{"formula": "CdHg5Se2Te4", "sg": "Cm", "case": "at 2 GPa", "xc": "Stillinger-Weber (force field)", "lowest optical phonon frequency at Γ (imaginary shown as negative) [cm⁻¹]": 36.47}
{"formula": "ZrYAs", "sg": "P4/nmm, #129", "xc": "PBEsol", "atomic volume [Å³/atom]": 21.6}
{"formula": "RhSc2Mg", "sg": "P4mm, #99", "case": "at 6 GPa", "xc": "PBEsol", "density of states N(E) averaged over approximately EF ± 0.2 eV [states/eV per atom]": 0.851, "average Fermi velocity [10⁵ m/s]": 1.971, "spin polarization ratio near the Fermi energy [%]": 35.70, "max. atomic spin moment ms [Bohr magnetons]": 0.512}
{"formula": "AlTi6SiC4", "sg": "P-6m2, #187", "xc": "PET-MAD-S 1.6 (machine-learned potential)", "E_f [eV per atom]": -0.95}
{"formula": "CsP3", "sg": "I4/mcm, #140", "xc": "r²SCAN+D3(BJ)-ATM", "remark": "without LO-TO splitting", "maximum zone-center phonon frequency (no LO-TO splitting) [cm⁻¹]": 827}
{"formula": "AlGaScN3", "sg": "Imm2, #44", "case": "+1.5% uniaxial strain along [010]", "xc": "PET-OMat-S (machine-learned potential)", "atomic volume [Å³/atom]": 10.1}
{"formula": "CaLaSi4", "sg": "P6/mmm, #191", "xc": "r2SCAN", "atomic volume [Å³/atom]": 20.9}
{"formula": "InPt2F8", "sg": "C2/m, #12", "xc": "r²SCAN+SOC", "density of states N(E) averaged over approximately EF ± 0.4 eV [states/eV per atom]": 0.224}